hexagonal lanthanum(III) oxide (space group P3̄m1), Si–Sr defect pair (Si_{La}–Sr_{La}), charge +1, spin 1/2, about C1 symmetry, nucleus: La with 7 O at 2.34 to 2.77 Å, 2.77 Å from the atom with the most spin; PBEsol on HSE06 geometries (remark: a lower, rearranged state exists; the isotropic part lacks core polarization); isotropic ¹³⁹La hyperfine coupling a: -10.6 MHz; axial ¹³⁹La hyperfine coupling b (A∥ = a + 2b): -0.76 MHz